Computed values

PET-MAD-S 1.6 (machine-learned potential) predicts that ordered Si0.5Ge0.25Sn0.25 (Pmm2) (+3% shear strain between [100] and [001]) has a lowest zone-center optical phonon frequency (negative if imaginary) of 89.85 1/cm.
DFT-PBEsol gives VMoGeSi3 (Amm2) a formation energy of -0.4 eV atom⁻¹.
PET-OMat-S (machine-learned potential) predicts that In4As3Sb (Amm2) (-3% biaxial strain in the (001) plane) has a volume of 30 Å³/atom.
DFT-PBEsol predicts that InAlPAs (P3m1) has a volume of 24 Å³/atom.
PET-MAD-S 1.6 (machine-learned potential) predicts that RhAl3 (Pm-3m) has a formation energy of -0.5 eV atom⁻¹.
DFT (LDA) predicts that PbSnSb2 (R3m) has a density of 8.160 g/cc, an average nearest-neighbor distance of 3.043 angstrom, a unit-cell parameter a of 4.145 angstrom, a unit-cell edge length c of 23.36 angstrom and an average Sb-site bond length (6 nearest neighbors) of 3.065 angstrom.
SevenNet-l3i5 (machine-learned potential) predicts that InAl2N3 (Cm) (+2% biaxial strain in the (010) plane) has a volume of 13 Å³/atom.
PBE+D4 gives InGaSeTe (R3m) (+1% biaxial strain in the (0001) plane) a strain energy per atom of 1.388 meV/atom and a half-trace of the in-plane stress tensor (compression negative) of 0.754 GPa.
DFT-HSE06 gives YPaO4 (I41/amd) (+1.5% biaxial strain in the (001) plane) a calculated band gap of 4.4 eV.
LAK gives Hg3Zn3SSe5 (P3m1) (remark: doubtful: the gap is so narrow that the bands may be inverted) an effective mass of electrons of 0.05 m0.
DFT-PBEsol predicts that CuGaW2O8 (P2) has a volume of 11 Å³/atom.
DFT-r2SCAN predicts that CrO (P42/mmc) (+0.8% biaxial strain in the (001) plane) has a strain component in the direction normal to (001) of -0.586 %.
EAM (force field) gives CoPd2Fe (P4/mmm) a C44 of 91.19 GPa, an isotropic Poisson ratio (VRH) of 0.357, a v_L (polycrystal) of 5.082 km s⁻¹, a polycrystalline transverse sound velocity of 2.397 km s⁻¹ and a Debye temperature (elastic) of 339.2 K.
DFT (LDA) predicts that KBiO2 (P4mm) (remark: doubtful: the cell is unstable against strain in DFT) has a C11 of 67.45 GPa, a C12 of 123.6 GPa, a C13 of 29.68 GPa, a C33 of 53.72 GPa and a C44 of 28.56 GPa.
SevenNet-l3i5+D3(BJ) (machine-learned potential) predicts that AgBiPCl (Pmn21) (+1.5% uniaxial strain along [100]) has a strain energy per atom of 0.630 meV/atom and a stress along the uniaxial loading direction (positive for tension) of 0.592 GPa.
GFN1-xTB (tight binding) gives ordered Ge0.7Si0.3 (R3m) (at 2 GPa) a volume of 23 Å³/atom.
DFT (LDA) gives TaSiC2 (P3m1) (+1.5% biaxial strain in the (0001) plane) a density of states N(E) averaged over approximately E_F ± 0.2 eV of 0.502 states/eV per atom and a mean Fermi velocity ⟨v_F⟩ of 3.329 10⁵ m/s.
DFT-PBE gives Fe5B2Si (I4/mcm) a volume of 10 Å³/atom.
optB88-vdW predicts that ordered Mg0.375Zn0.625O (Pm) (Pm order with 54% unlike pairs) has a formation energy of -2.2 eV atom⁻¹.
vdW-DF-cx predicts that SrNi2Ge2 (I4/mmm) has a density of states N(E) averaged over approximately E_F ± 0.2 eV of 0.648 states/eV per atom.
GFN1-xTB (tight binding) predicts that GeSi5C6 (P3m1) (-4.5% biaxial strain in the (0001) plane, other dimensions held) has a lowest zone-center optical phonon frequency (negative if imaginary) of 102.3 1/cm.
PET-MAD-S 1.6 (machine-learned potential) predicts that NaBiSeTe (R3m) (remark: without LO-TO splitting) has a maximum zone-center phonon frequency (no LO-TO splitting) of 152 1/cm.
DFT-PBEsol gives YLiSi (P-62m) (on the lattice of YAgSi) (remark: doubtful) a density of states N(E) averaged over approximately E_F ± 0.2 eV of 0.109 states/eV per atom.
MACE-MPA-0 (machine-learned potential) predicts that NiCu3As2 (P-4m2) has a C44 of 8.23 GPa.